Calculated properties

Compound, Space group, Functional, Result, measured
Ti₂Ni₃Ir₃, Pmmm, r²SCAN, γ (most stable face and termination) 2.53 J/m2; work function Φ for the most stable facet and termination 4.91 eV, -
ZrSiO₄, I4₁/amd, DD-r2SCANH with spin-orbit coupling, theoretical band gap 7.71 eV, "band gap = 6.5 eV (body-centred tetragonal, approximate)"